Computed values

With HSE06 on r²SCAN+rVV10 geometries, we obtain for a polar o-phase (Pca21) Hf0.5Zr0.5O2 (101) film with 8 layers of metal ions and vacuum on both sides (polar axis c, Hf and Zr in alternate planes, with 1 HF taken up on each face per 37 Å² cell) (remark: not checked against measurements; includes the effect of the field from its faces' net charge; it may have no barrier to the lower form; only metastable) an excess energy per surface area (mean of both faces, relative to the crystal and free HF at 0 K) of 0.575 J/m² and an energy relative to the bulk monoclinic (P21/c) phase and free HF at 0 K of 231.7 meV per cation.

Calculations on a free-standing ZrO2 slab (parent phase: cubic Fm-3m, orientation: (111), cation layers: 5) (with 1 HF taken up on each face per 45 Å² cell) with PBEsol on r²SCAN+rVV10 geometries (remark: not checked against measurements; the film left that phase as it relaxed, and what it became depends on the search) yield an excess energy per surface area (mean of both faces, relative to the crystal and free HF at 0 K) of 0.169 J/m² and an energy relative to the bulk monoclinic (P21/c) phase and free HF at 0 K of 190.4 meV per cation.

Calculations on a free-standing HfO2 slab (parent phase: cubic Fm-3m, orientation: (111), cation layers: 5) (with 1 HF taken up on each face per 44 Å² cell) with LDA on r²SCAN+rVV10 geometries (remark: not checked against measurements; the film left that phase as it relaxed, and what it became depends on the search) yield an excess energy per surface area (mean of both faces, relative to the crystal and free HF at 0 K) of 0.306 J/m² and an energy relative to the bulk monoclinic (P21/c) phase and free HF at 0 K of 250.0 meV per cation.

Calculations on a substrate-free film of 6 cation layers cut parallel to (0001) from a wurtzite-type ZnO crystal (P63mc) (2×2 cell, with 1 × (OH⁻ added on the positive face and H⁺ added on the negative face) per 36 Å² cell) with PBEsol on r²SCAN+rVV10 geometries (remark: not checked against measurements; unsure, as the film's gap is nearly or fully closed in r2SCAN+rVV10; includes the effect of the field from its faces' net charge) yield an excess energy per surface area (mean of both faces, relative to the crystal and free H2O at 0 K) of 0.940 J/m² and an energy relative to the bulk wurtzite (P63mc) phase and free H2O at 0 K of 176.8 meV per cation.